DFT results

compound, symmetry, system, functional, remark, result
adsorbed Si atom on C49 ZrSi₂(130) with Si termination, -, "ideal cut, lowest-energy termination", RPBE, not checked against measurements; this ideal face wouldn't be stable in equilibrium, "effective formation energy (against the bulk, stoichiometric crystal at 300 °C) -0.35 eV"
adatom of silicon on the (112̄0)-oriented surface of Fe₂P-type Pd₂Si terminated by palladium atoms, -, "ideal cut, lowest-energy termination", r²SCAN, "not checked against measurements; this ideal face wouldn't be stable in equilibrium; the crystal distorts easily, so it may depend on the cell", "effective formation energy (against the bulk, stoichiometric crystal at 300 °C) 0.23 eV"
MoSi2, I4/mmm, Mo on Si's site paired with one Si vacancy, PBEsol, the same calculation in r2SCAN missed its lab check on diffusion in compounds; uses lower magnetic states in which it wasn't relaxed; may not be converged with the cell's size, effective formation energy (stoichiometric crystal at 300 °C) 5.48 eV